First-principles data

According to AK13, tetragonal Sr2Li2MgO2Se2 (space group I4/mmm) has a mean clamped-ion dielectric constant of 3.943, a n∞ (orientational average) of 1.986 and a ne − no of 0.038.
According to LDA, rhombohedral ZnHOF (space group R3m) (space group Cm before optimization) has a mean clamped-ion dielectric constant of 2.742, a n∞ (orientational average) of 1.656 and a ne − no of -0.082.
According to PBEsol, tetragonal LiGa3As2Te2 (space group P-4m2) (remark: doubtful) has a mean clamped-ion dielectric constant of 10.47 and a n∞ (orientational average) of 3.235.
At the r²SCAN level, monoclinic Lu2S2O6ClF (space group Pm) shows a mean clamped-ion dielectric constant of 2.727 and a n∞ (orientational average) of 1.651.
According to r²SCAN, rhombohedral RbLaAu2Br6 (space group R3) (in the RbLaIn2Br6 lattice) has a mean clamped-ion dielectric constant of 3.181, a n∞ (orientational average) of 1.784 and a ne − no of -0.124.
At the PBEsol level, tetragonal BaZnSi2N4 (space group I-4) (remark: doubtful) shows a mean clamped-ion dielectric constant of 6.650 and a n∞ (orientational average) of 2.579.
According to AK13, Sr2As2O2Te3 (space group C2/m) (remark: doubtful) has a mean clamped-ion dielectric constant of 14.28 and a n∞ (orientational average) of 3.779.
At the PBEsol level, tetragonal MgCdZn2Te4 (space group I-42m) (remark: doubtful) shows a mean clamped-ion dielectric constant of 8.000, a mean κ_lat (T = 300 K) of 5.979 W m⁻¹ K⁻¹, a basal-plane (⊥ c) lattice thermal conductivity at T = 300 K of 6.159 W m⁻¹ K⁻¹, a c-axis lattice thermal conductivity at 300 K of 5.617 W m⁻¹ K⁻¹, an average κL at 300 K (isotopically pure) of 6.112 W m⁻¹ K⁻¹ and a n∞ (orientational average) of 2.828.
According to r²SCAN, tetragonal Fr2NbSeI4Cl (space group I4mm) (remark: doubtful) has a mean clamped-ion dielectric constant of 4.257 and a n∞ (orientational average) of 2.063.
According to PBEsol, monoclinic CuBOSe (space group Cc) (remark: doubtful) has a mean clamped-ion dielectric constant of 8.655 and a n∞ (orientational average) of 2.942.
According to PBEsol, CsLi2TaS4 (space group I-42m) has a mean clamped-ion dielectric constant of 4.506, a n∞ (orientational average) of 2.123 and a ne − no of 0.076.
According to r2SCAN+D3(BJ), tetragonal BeNaAgSiSe4 (space group I-4) has a mean clamped-ion dielectric constant of 5.894, a n∞ (orientational average) of 2.428 and a ne − no of -0.126.
According to r²SCAN, trigonal CaZn5S4Se2 (space group P3m1) has a mean clamped-ion dielectric constant of 5.399 and a n∞ (orientational average) of 2.324.
According to r²SCAN, rhombohedral Y3Se2SF3 (space group R32) has a mean clamped-ion dielectric constant of 5.699 and a n∞ (orientational average) of 2.387.
At the r2SCAN+D3(BJ)-ATM level, zinc-blende GaN (space group F-43m) shows a mean clamped-ion dielectric constant of 5.505, a n∞ (orientational average) of 2.346 and a ne − no of 0.000. Experiment gives it an electronic permittivity of 5.35 (zinc blende, single crystal, 300 K) and a refractive index of 2.5 (zincblende, at 413 nm).
At the r²SCAN level, rhombohedral RbClF2 (space group R-3m) shows a mean clamped-ion dielectric constant of 2.009, a n∞ (orientational average) of 1.417 and a ne − no of 0.236.